Task: estimate the Boltzmann equation in the hybrid HSE06 result for Pb₂PtO₆ (P4₂/mnm) (temperature: 300).
Answer: directionally averaged HSE06 κ_L at 300 K 11.3 W/(m K), smallest principal value of the HSE06 BTE lattice thermal conductivity tensor at 300 K 11.06 W/(m K), lattice thermal conductivity anisotropy ratio κ_max/κ_min at 300 K (BTE, HSE06) 1.04, mean relative phonon linewidth at 300 K (BTE, HSE06) 1.37 % and fractional contribution of the wave-like channel to κ_ph at T = 300 K (BTE, HSE06 force constants) 3.60 %

Task: estimate the Boltzmann equation in the hybrid HSE06 result for CuNiMnO₄ (P4₁22) (temperature: 300) (remark: without scattering by spins).
Answer: directionally averaged HSE06 κ_L at 300 K 3 W/(m K), smallest principal value of the HSE06 BTE lattice thermal conductivity tensor at 300 K 2.60 W/(m K) and lattice thermal conductivity anisotropy ratio κ_max/κ_min at 300 K (BTE, HSE06) 1.48

Q: What does Boltzmann equation in the hybrid HSE06 give for Y₃InO₆ (Ia-3) (temperature: 300)?
A: The directionally averaged HSE06 κ_L at 300 K is 8.72 W/(m K), the smallest principal value of the HSE06 BTE lattice thermal conductivity tensor at 300 K is 8.72 W/(m K), the lattice thermal conductivity anisotropy ratio κ_max/κ_min at 300 K (BTE, HSE06) is 1.00, the mean relative phonon linewidth at 300 K (BTE, HSE06) is 1.89 % and the fractional contribution of the wave-like channel to κ_ph at T = 300 K (BTE, HSE06 force constants) is 8.91 %.

Task: estimate the Boltzmann equation in the hybrid HSE06 result for AlV₂O₆ (P2₁) (temperature: 300) (remark: without scattering by spins).
Answer: directionally averaged HSE06 κ_L at 300 K 6.99 W/(m K), smallest principal value of the HSE06 BTE lattice thermal conductivity tensor at 300 K 5.58 W/(m K) and lattice thermal conductivity anisotropy ratio κ_max/κ_min at 300 K (BTE, HSE06) 1.75